Task: estimate the r²SCAN+rVV10 result for the band of the symmetric C-H stretch of CH3 bonded to N (4 modes per cell) at the reacting site after the step O-Mo(NMe2)3* → O-MoH(NMe2)2* + MeN=CH2 (earlier: Mo(NMe2)4 binds at O-H and loses NMe2 as HNMe2) on SiO2(101) (α-cristobalite, 4.9 single silanols/nm²) (lateral cell size 1.6 nm²) (remark: such values missed their lab check in r2SCAN+rVV10; the product may have lower forms).
Answer: lower end of the band's harmonic frequency range 2961 1/cm, highest harmonic frequency in the band 2984 1/cm, harmonic vibrational wavenumber for light polarised along the surface normal 2979 1/cm and infrared absorption wavenumber (harmonic approx., in-plane field) 2972 1/cm

Q: What does r²SCAN+rVV10 give for the band of the Al-N stretch of NH2 bonded to Al (mixed with the motion of the slab's own bonds; rock of NH2 bonded to Al; 5 modes per cell) at the reacting site after the step N-H* + HfCl4 → N-HfCl3* + HCl on AlN(10-10), with one NH2 on each top Al and one H on each top N (0.9 nm² cell) (remark: noisy force constants; the product may have lower forms)?
A: The lower end of the band's harmonic frequency range is 720 1/cm, the highest harmonic frequency in the band is 770 1/cm, the harmonic vibrational wavenumber for light polarised along the surface normal is 762 1/cm and the infrared absorption wavenumber (harmonic approx., in-plane field) is 744 1/cm.

Task: estimate the r²SCAN+rVV10 result for the band of the rock of CH3 bonded to C (mixed with the C-C stretch of CH3 bonded to C; rock of CH2 bonded to C and N; the higher in wavenumber of 2 such; 7 modes per cell) at the reacting site after the step Si-H* + Hf(NEt2)4 → Si-Hf(NEt2)3* + HNEt2 on Si(100)-(2×1), with one H on each dimer atom (1.2 nm² cell) (remark: the product may have lower forms).
Answer: lower end of the band's harmonic frequency range 1073 1/cm, highest harmonic frequency in the band 1132 1/cm, harmonic vibrational wavenumber for light polarised along the surface normal 1123 1/cm and infrared absorption wavenumber (harmonic approx., in-plane field) 1090 1/cm

Task: estimate the r²SCAN+rVV10 result for the band of the scissor of NH2 bonded to Hf and Si (2 modes per cell) at the reacting site after the step N-H* + N-HfCl3* → (N)2HfCl2* + HCl (earlier: HfCl4 binds at N-H and loses Cl as HCl) on (0001) face of beta-Si3N4 carrying 6.0 NH2 sites and 6.0 NH sites per nm² (lateral cell size 1.5 nm²) (remark: such values missed their lab check in r2SCAN+rVV10; the product may have lower forms).
Answer: lower end of the band's harmonic frequency range 1555 1/cm and highest harmonic frequency in the band 1574 1/cm

Q: What does r²SCAN+rVV10 give for the band of the antisymmetric C-H stretch of CH3 bonded to Si (the lower in wavenumber of 2 such; 5 modes per cell) at the reacting site after the step SiMe3(NMe2) → SiMe3* + NMe2* on bare hexagonal La2O3(0001) (lateral cell size 1.2 nm²) (remark: such values missed their lab check in r2SCAN+rVV10; the product may have lower forms)?
A: The lower end of the band's harmonic frequency range is 3052 1/cm, the highest harmonic frequency in the band is 3082 1/cm, the harmonic vibrational wavenumber for light polarised along the surface normal is 3079 1/cm and the infrared absorption wavenumber (harmonic approx., in-plane field) is 3063 1/cm.

Task: estimate the r²SCAN+rVV10 result for the band of the Al-O stretch of OH bonded to two Al (3 modes per cell) at the reacting site after the step O-H* + HfCl4 → O-HfCl3* + HCl on hydroxylated α-Al2O3(0001) with a bridging OH density of 15.3 nm⁻² (lateral cell size 1.4 nm²) (remark: such values missed their lab check in r2SCAN+rVV10; the product may have lower forms; less sure, as it couples to atoms that were held).
Answer: lower end of the band's harmonic frequency range 690 1/cm, highest harmonic frequency in the band 710 1/cm, harmonic vibrational wavenumber for light polarised along the surface normal 704 1/cm and infrared absorption wavenumber (harmonic approx., in-plane field) 699 1/cm

Task: estimate the r²SCAN+rVV10 result for the band of the C-C stretch of CH3 bonded to C (mixed with the N-C stretch of CH2 bonded to C and N; the lower in wavenumber of 2 such; 2 modes per cell) at the reacting site after the step Si-H* + Hf(NEtMe)4 → Si-Hf(NEtMe)3* + HNEtMe on H-passivated Si0.5Ge0.5(100)-2×1 surface with one H atom per dimer atom (lateral cell size 1.2 nm²) (remark: one random arrangement of the alloy; the product may have lower forms).
Answer: lower end of the band's harmonic frequency range 900 1/cm and highest harmonic frequency in the band 905 1/cm